Computed values

InGaZnO4 (space group P2/m), Zn on In's site, Ga and Zn ordered in rows, charge +1, spin 1, on the In site with 6 O at a mean 2.19 Å, about Cs symmetry by DD-PBE0 on HSE06 geometries → net spin magnetization summed over all Ga sites -0.01 electrons, net spin magnetization summed over all In sites -0.03 electrons, net spin magnetization summed over all O sites 1.93 electrons, net spin magnetization summed over all Zn sites 0.12 electrons
GaN (gallium(III) nitride), germanium-for-gallium substitution adjacent to a gallium-site vacancy, spin-1/2 center with charge -1, near-Cs symmetry by r2SCAN on HSE06 geometries → net spin magnetization summed over all Ga sites -0.02 electrons, net spin magnetization summed over all Ge sites 0.00 electrons, net spin magnetization summed over all N sites 1.02 electrons
β-gallium(III) oxide, nitrogen-for-oxygen substitution, charge state +2, total spin 1/2, O site with CN = 3 (avg. O–Ga 1.91 Å), point group ≈ C1 by r2SCAN on HSE06 geometries → net spin magnetization summed over all Ga sites 0.00 electrons, net spin magnetization summed over all N sites 0.68 electrons, net spin magnetization summed over all O sites 0.31 electrons